DFT results

## ordered Sn0.75Ge0.25S in Cm
rev-vdW-DF2 results
average first-shell bond length around the S site: 2.708 angstrom

## GaK3S3 in P21/c
PBE results
average first-shell bond length around the S site: 2.337 angstrom

## PbGe3S4 in Pm
r2SCAN+rVV10 results
average first-shell bond length around the S site: 2.443 angstrom

## LaVS4 in P2/m
PBE+D3(BJ) results
average first-shell bond length around the S site: 2.293 angstrom